DFT results

Calculations on monoclinic InCoHf₂ (C2/m) with r2SCAN meta-GGA yield a width of the photon-energy interval showing hyperbolic behaviour of 0.00 eV, a C* value in CIELAB colour space of 3, a CIE L* of 76, an a* of 2, a b* value of 3 and a lowest of the three principal plasma energies of 2.06 eV.
With r2SCAN+rVV10, we obtain for cubic GaHo₄Se₃ (Pm-3m) a width of the photon-energy interval showing hyperbolic behaviour of 0.00 eV, a C* value in CIELAB colour space of 10, a CIE L* of 66, an a* of 9, a b* value of 4 and a lowest of the three principal plasma energies of 3.51 eV.
Calculations on orthorhombic GST-415 (Immm) with r2SCAN+rVV10 yield a width of the photon-energy interval showing hyperbolic behaviour of 0.00 eV, a C* value in CIELAB colour space of 2, a CIE L* of 91.8, an a* of 1, a b* value of -1 and a lowest of the three principal plasma energies of 4.27 eV.
With r2SCAN meta-GGA, we obtain for DyZn5 (P6/mmm) a width of the photon-energy interval showing hyperbolic behaviour of 0.00 eV, a C* value in CIELAB colour space of 1, a CIE L* of 78.6, an a* of -1, a b* value of 1 and a lowest of the three principal plasma energies of 5.07 eV.
With r2SCAN meta-GGA, we obtain for tetragonal Pt₂Fe (I4₁/amd) a width of the photon-energy interval showing hyperbolic behaviour of 0.00 eV, a C* value in CIELAB colour space of 1, a CIE L* of 85, an a* of 0.00, a b* value of 1 and a lowest of the three principal plasma energies of 3.60 eV.
With r2SCAN+rVV10, we obtain for orthorhombic BiLaSb (Cmce) a width of the photon-energy interval showing hyperbolic behaviour of 1.09 eV, a C* value in CIELAB colour space of 3, a CIE L* of 71, an a* of 3, a b* value of -2 and a lowest of the three principal plasma energies of 0.98 eV.
With r2SCAN meta-GGA, we obtain for tetragonal Sn₂Cu₂Pr (P4/nmm) a width of the photon-energy interval showing hyperbolic behaviour of 0.00 eV, a C* value in CIELAB colour space of 1, a CIE L* of 79, an a* of -1, a b* value of 1 and a lowest of the three principal plasma energies of 3.75 eV.
With r2SCAN meta-GGA, we obtain for Nb3Si (I-4) a width of the photon-energy interval showing hyperbolic behaviour of 0.00 eV, a C* value in CIELAB colour space of 2, a CIE L* of 80, an a* of 1, a b* value of 2 and a lowest of the three principal plasma energies of 1.48 eV.
Calculations on Tb2MgGe2 (P4/mbm) with r2SCAN meta-GGA yield a width of the photon-energy interval showing hyperbolic behaviour of 0.00 eV, a C* value in CIELAB colour space of 2, a CIE L* of 75, an a* of -1, a b* value of 1 and a lowest of the three principal plasma energies of 2.34 eV.
Calculations on rhombohedral Sc₃Te₄ (R3m) with r2SCAN meta-GGA yield a width of the photon-energy interval showing hyperbolic behaviour of 0.24 eV, a C* value in CIELAB colour space of 5, a CIE L* of 68, an a* of -4, a b* value of -2 and a lowest of the three principal plasma energies of 0.20 eV.
Calculations on tetragonal Sn₃MgCa₄ (I4/mcm) with r2SCAN+rVV10 yield a width of the photon-energy interval showing hyperbolic behaviour of 0.00 eV, a C* value in CIELAB colour space of 3, a CIE L* of 74.3, an a* of 2, a b* value of 1 and a lowest of the three principal plasma energies of 0.76 eV.
Calculations on tetragonal In₈PdSc₂ (P4/mmm) with r2SCAN meta-GGA yield a width of the photon-energy interval showing hyperbolic behaviour of 0.00 eV, a C* value in CIELAB colour space of 3, a CIE L* of 84, an a* of 1, a b* value of 3 and a lowest of the three principal plasma energies of 3.49 eV.
Calculations on Cu2Sb-type manganese aluminum germanide (P4/nmm) with r2SCAN meta-GGA yield a width of the photon-energy interval showing hyperbolic behaviour of 0.00 eV, a C* value in CIELAB colour space of 1, a CIE L* of 74.3, an a* of -1, a b* value of 1 and a lowest of the three principal plasma energies of 3.60 eV.
With r2SCAN meta-GGA, we obtain for tetragonal RuTa₂ (I4/mmm) a width of the photon-energy interval showing hyperbolic behaviour of 0.00 eV, a C* value in CIELAB colour space of 5, a CIE L* of 78, an a* of -1, a b* value of -5 and a lowest of the three principal plasma energies of 4.73 eV.
Calculations on orthorhombic Zn₆Rh (Cmmm) with r2SCAN meta-GGA yield a width of the photon-energy interval showing hyperbolic behaviour of 0.00 eV, a C* value in CIELAB colour space of 3, a CIE L* of 75, an a* of 2, a b* value of -2 and a lowest of the three principal plasma energies of 5.00 eV.
With r2SCAN meta-GGA, we obtain for rhombohedral BiHgAs (R3m) a width of the photon-energy interval showing hyperbolic behaviour of 0.00 eV, a C* value in CIELAB colour space of 6, a CIE L* of 78, an a* of -3, a b* value of -5 and a lowest of the three principal plasma energies of 2.25 eV.
With r2SCAN meta-GGA, we obtain for Pr3Pt3Sb4 (I-43d) a width of the photon-energy interval showing hyperbolic behaviour of 0.00 eV, a C* value in CIELAB colour space of 5, a CIE L* of 71, an a* of -5, a b* value of 0.0 and a lowest of the three principal plasma energies of 1.47 eV.
With r2SCAN meta-GGA, we obtain for tetragonal FeTi₅Sb₂ (I4/mcm) a width of the photon-energy interval showing hyperbolic behaviour of 0.00 eV, a C* value in CIELAB colour space of 4, a CIE L* of 76.1, an a* of 2, a b* value of 3 and a lowest of the three principal plasma energies of 2.08 eV.
With r2SCAN+rVV10, we obtain for ZrCo3B2 (P6/mmm) a width of the photon-energy interval showing hyperbolic behaviour of 0.00 eV, a C* value in CIELAB colour space of 4, a CIE L* of 79, an a* of 3, a b* value of 3 and a lowest of the three principal plasma energies of 2.96 eV.
Calculations on AlB2-type manganese diboride with r2SCAN meta-GGA yield a width of the photon-energy interval showing hyperbolic behaviour of 0.00 eV, a C* value in CIELAB colour space of 4, a CIE L* of 74, an a* of 3, a b* value of 2 and a lowest of the three principal plasma energies of 2.67 eV.
Calculations on rhombohedral W₅Ta₂ (R-3m) with r2SCAN meta-GGA yield a width of the photon-energy interval showing hyperbolic behaviour of 0.00 eV, a C* value in CIELAB colour space of 4, a CIE L* of 79.5, an a* of 1, a b* value of 3 and a lowest of the three principal plasma energies of 5.83 eV.
Calculations on Ca3Ni4B4N3 (I4/mmm) with r2SCAN meta-GGA yield a width of the photon-energy interval showing hyperbolic behaviour of 0.20 eV, a C* value in CIELAB colour space of 7, a CIE L* of 74, an a* of -2, a b* value of 7 and a lowest of the three principal plasma energies of 1.51 eV.
With r2SCAN meta-GGA, we obtain for trigonal Al₃CuRu₂ (P-3m1) a width of the photon-energy interval showing hyperbolic behaviour of 0.00 eV, a C* value in CIELAB colour space of 4, a CIE L* of 77.2, an a* of 0.00, a b* value of 4 and a lowest of the three principal plasma energies of 4.84 eV.
Calculations on Mg2ZrSn (P4/mmm) with r2SCAN meta-GGA yield a width of the photon-energy interval showing hyperbolic behaviour of 0.00 eV, a C* value in CIELAB colour space of 4, a CIE L* of 75, an a* of 2, a b* value of 3 and a lowest of the three principal plasma energies of 4.09 eV.